Simulation summary

| Crystal | Space group | System | measured | Theory | Result |
|---|---|---|---|---|---|
| Rb2ReCl6 | #225 | same cell size and shape as K2ReCl6 | - | r²SCAN | onset of strong absorption (10 per μm) 3.437 eV; reflectance at 589 nm 11.32 %; refractive index at 589 nm 2.014; extinction coefficient at 589 nm 0.000; refractive index at 193 nm 1.780; extinction coefficient at 193 nm 0.446 |
| K2PdSe2 | Cmc21 | on the lattice of K2PdS2 | - | r²SCAN | onset of strong absorption (10 per μm) 2.044 eV; refractive index at 589 nm 3.366; refractive index at 193 nm 1.574; extinction coefficient at 193 nm 1.072 |
| La2PbI2 | R-3m | -0.5% biaxial strain in the (001) plane | - | HSE06+D3 | onset of strong absorption (10 per μm) 1.058 eV; reflectance at 589 nm 23.68 %; refractive index at 589 nm 2.425; extinction coefficient at 589 nm 0.989; refractive index at 193 nm 1.773; extinction coefficient at 193 nm 1.886 |
| 2H-YCuO2 | P63/mmc | - | - | GGA-PBEsol | onset of strong absorption (10 per μm) 2.855 eV; reflectance at 589 nm 18.82 %; refractive index at 589 nm 2.532; extinction coefficient at 589 nm 0.000; refractive index at 193 nm 1.822 |
| BaSrNH | #186 | - | - | DD-r2SCANH | onset of strong absorption (10 per μm) 3.049 eV; reflectance at 589 nm 17.91 %; refractive index at 589 nm 2.467; extinction coefficient at 589 nm 0.000; refractive index at 193 nm 1.546; extinction coefficient at 193 nm 1.399 |
| PoBiBr | #156 | ε_[11-20] = +1%, uniaxial | - | HSE06+D3 | onset of strong absorption (10 per μm) 2.176 eV; reflectance at 589 nm 35.92 %; refractive index at 589 nm 3.947; extinction coefficient at 589 nm 0.406; refractive index at 193 nm 0.630; extinction coefficient at 193 nm 1.657 |
| Tl4CdHgSi2Se8 | P-42m | on the lattice of Tl4CdHgSi2Te8 | - | MVS | onset of strong absorption (10 per μm) 2.415 eV; reflectance at 589 nm 25.13 %; refractive index at 589 nm 2.999; refractive index at 193 nm 1.691; extinction coefficient at 193 nm 1.574 |
| NiN4H6O4 | #12 | at 4 GPa | - | revPBE0 | onset of strong absorption (10 per μm) 4.893 eV; reflectance at 589 nm 9.078 %; refractive index at 589 nm 1.863; extinction coefficient at 589 nm 0.000; refractive index at 193 nm 2.000; extinction coefficient at 193 nm 0.996 |
| InAl5SbAs5 | #156 | at 4 GPa | - | TASK | onset of strong absorption (10 per μm) 3.663 eV; reflectance at 589 nm 23.61 %; refractive index at 589 nm 2.891; extinction coefficient at 589 nm 0.002; refractive index at 193 nm 2.095; extinction coefficient at 193 nm 2.752 |
| Cs5AuO2Te | #123 | ε_[001] = -1.5%, uniaxial | - | GGA-PBEsol | onset of strong absorption (10 per μm) 2.552 eV; reflectance at 589 nm 16.67 %; refractive index at 589 nm 2.377; extinction coefficient at 589 nm 0.067; refractive index at 193 nm 1.551; extinction coefficient at 193 nm 1.054 |
| Cd2Pb3S3Se2 | #166 | - | - | HSE | onset of strong absorption (10 per μm) 2.204 eV; reflectance at 589 nm 40.41 %; refractive index at 589 nm 4.476; extinction coefficient at 589 nm 0.244; refractive index at 193 nm 1.059; extinction coefficient at 193 nm 1.745 |
| CaSc2HfO6 | P-6m2 | - | - | r²SCAN | onset of strong absorption (10 per μm) 4.281 eV; reflectance at 589 nm 13.73 %; refractive index at 589 nm 2.177; extinction coefficient at 589 nm 0.026; refractive index at 193 nm 2.491; extinction coefficient at 193 nm 0.940 |
| chalcopyrite AgGaS2 | I-42d | +3.6% biaxial strain in the (100) plane | unstrained AgGaS2 (chalcopyrite, I-42d): refractive index 2.4 | GGA-PBEsol | onset of strong absorption (10 per μm) 2.289 eV; reflectance at 589 nm 27.47 %; refractive index at 589 nm 3.162; extinction coefficient at 589 nm 0.343; refractive index at 193 nm 2.323; extinction coefficient at 193 nm 1.932 |
| silver vanadium trioxide (AgVO3) | #12 | same cell size and shape as AgTaO3 | - | r²SCAN | onset of strong absorption (10 per μm) 2.505 eV; refractive index at 589 nm 2.955; extinction coefficient at 589 nm 0.154; refractive index at 193 nm 1.908 |
| chalcopyrite zinc tin diphosphide | - | biaxially strained by -2% in the (001) plane | - | HSE | onset of strong absorption (10 per μm) 2.675 eV; reflectance at 589 nm 29.34 %; refractive index at 589 nm 3.361; extinction coefficient at 589 nm 0.089; refractive index at 193 nm 1.964; extinction coefficient at 193 nm 2.808 |
| NaLi2AcP2 | #164 | ε_[0001] = -0.8%, uniaxial | - | GGA-PBEsol | onset of strong absorption (10 per μm) 1.435 eV; reflectance at 589 nm 37.78 %; refractive index at 589 nm 3.742; extinction coefficient at 589 nm 1.253; refractive index at 193 nm 1.121; extinction coefficient at 193 nm 2.326 |